Computed values

Formula  System  Functional  Remark  Shortest bond from adsorbate N to surface Ti [Å]
atomic N/TiN(100), clean surface  at an adsorbate coverage of 0.86 per square nanometre  RPBE  a bond of the surface opens  2.17